{"formula": "BaMg", "sg": "Cmcm", "xc": "r2SCAN+SOC", "remark": "doubtful: it relaxed to a cell whose proportions differ from the given one's by over 8%", "average volume per atom [A^3/atom]": 44.5}
{"formula": "F6ScW", "sg": "Fm-3m", "xc": "vdW-DF-cx", "density of electronic states g(E) within roughly 0.2 eV on either side of the Fermi level [states/eV per atom]": 1.373}
{"formula": "BaCaCu", "sg": "P4/nmm", "xc": "PBEsol", "average volume per atom [A^3/atom]": 31.6}
{"formula": "CaFePtSi2", "sg": "I-4m2", "xc": "PET-OMat-S (machine-learned potential)", "compression modulus [GPa]": 125}
{"formula": "CuLu3O6", "sg": "P-1", "xc": "N12", "ΔH_f [eV per atom]": -2.72}
{"formula": "K2Li2Cd2Se3S", "sg": "C2", "xc": "r2SCAN", "calculated E_g (direct) [eV]": 2.082}
{"formula": "ordered NbNiSi0.25Ge0.75", "sg": "I4mm", "case": "uniaxially strained by +1.5% along [110], zero transverse strain", "xc": "r2SCAN+SOC", "density of electronic states g(E) within roughly 0.4 eV on either side of the Fermi level [states/eV per atom]": 0.704, "E_strain [meV per atom]": 2.809, "stress along the uniaxial loading direction (positive for tension) [GPa]": 4.159}
{"formula": "Cs2MgPbS4", "sg": "I-42m", "xc": "r2SCAN+rVV10", "calculated E_g (direct) [eV]": 1.802}
{"formula": "GaAl3P2Sb2", "sg": "P-4m2", "case": "+2% uniaxial strain along [001]", "xc": "PBEsol", "minimum optical phonon frequency ω_min at the Γ point (imaginary modes negative) [cm-1]": 50.37}
{"formula": "B2NP", "sg": "P-4m2", "xc": "PBEsol on HSE06 bands+SOC", "remark": "doubtful: the k-mesh, or the interpolation on it, may be too coarse", "hole mobility perpendicular to the c axis at room temperature [cm²/(V s)]": 267.6, "mobility of holes in the c direction at room temperature [cm²/(V s)]": 209.8, "hole mobility at room temperature averaged over directions in the strained plane [cm²/(V s)]": 238.7, "hole mobility perpendicular to the strained plane at room temperature [cm²/(V s)]": 267.6}
{"formula": "LaO8ScTa2", "sg": "C2", "xc": "HSE06", "mean Sc-site bond distance (CN = 8) [Å]": 2.332}
{"formula": "PSeBr", "sg": "R3m", "xc": "HSE06+D3(BJ)", "electron band mass [m₀]": 0.45}